1. CrAg$_{3}$ClO$_{4}$ (P4/nmm): DFT (PBE) formation energy -0.94 eV per atom